{"formula": "MoRu₃", "sg": "Pmm2, #25", "case": "+2% uniaxial strain parallel to [010]", "xc": "r²SCAN", "volume per atom [Å^3/atom]": 14}
{"formula": "NiPd₅Si₃", "sg": "I4̄m2, #119", "case": "-0.5% uniaxial strain parallel to [100]", "xc": "SevenNet-l3i5 (machine-learned potential)", "elastic strain energy [meV/atom]": 0.143, "σ (uniaxial, tension positive) [GPa]": -0.590}
{"formula": "AgCl₆CoRb₂", "sg": "P3̄m1, #164", "xc": "PET-OMat-S (machine-learned potential)", "remark": "without LO-TO splitting", "maximum zone-center phonon frequency (no LO-TO splitting) [cm^-1]": 311}
{"formula": "IrNiPd₄", "sg": "Amm2, #38", "case": "(001) in-plane biaxial strain of +0.75%", "xc": "r²SCAN", "magnetic moment per atom [Bohr magnetons per atom]": 0.5}